With DFT-r2SCAN, we obtain for NbZrSi(010) surface [Pnma] (film thickness 3.6 Å) a computed electronic band gap of 0.0 eV.

With DFT-HSE06, we obtain for SnNaF2Br [P21/m] a computed electronic band gap of 4.1 eV.

Calculations on ordered K0.6Na0.4I(010) surface [Immm] (film thickness 13.7 Å) with GAM yield a computed electronic band gap of 3.6 eV.

In the lab, LiZnAs (F-43m) shows a band gap of 1.51 eV. With DFT-r2SCAN, we obtain for half-Heusler lithium zinc arsenide [F-43m] a computed electronic band gap of 1.2 eV.

Calculations on Ta6InSn [Pm-3] with DFT-HSE06 yield a computed electronic band gap of 0.0 eV.

With DFT-HSE06, we obtain for a thin film exposing the (110) face of AlGaGe (roughly 11 angstroms thick, using the ordered phase's crystallographic axes) a computed electronic band gap of 0.0 eV.

Calculations on the (10-10) surface of ZrPdSn [P63/mmc] (12.1 Å film) with DFT-PBEsol yield a computed electronic band gap of 0.0 eV.

With DFT-HSE06, we obtain for Sc4SiSe3(100) surface [I4/mmm] (film thickness 8.1 Å) a computed electronic band gap of 0.0 eV.

Calculations on Cr3V4(010) surface [Cm] (film thickness 5.8 Å) with MS-PBEl yield a computed electronic band gap of 0.0 eV.

Calculations on RhSc6As2(10-10) surface [P-62m] (film thickness 12.7 Å) with DFT-PBEsol yield a computed electronic band gap of 0.0 eV.

With DFT-HSE06, we obtain for Tl2Se5 [C2/m] a computed electronic band gap of 0.9 eV.

Calculations on Cd3MgS2Se2(11-20) surface [R3m] (film thickness 10.5 Å) with DFT-r2SCAN yield a computed electronic band gap of 2.0 eV.